We ran r2SCAN on tetragonal Ti2MnNiPt2Ga2 [P-4m2] and found that its density of states at the Fermi level with spin-orbit coupling is 0.61 per eV per atom.
When trigonal Rb3NaZn2H8 [P-3m1] is calculated with r2SCAN, the electron density-of-states effective mass is 1.3 mₑ, the conduction band effective density of states Nc at room temperature is 3.7e+19 per cm³, the energy offset of the second conduction band from the first is 0.80 eV, the hole effective mass mp* is 1.6 mₑ, the density of states effective mass of holes is 3.3 mₑ and the effective density of states in the valence band at room temperature is 1.5e+20 per cm³.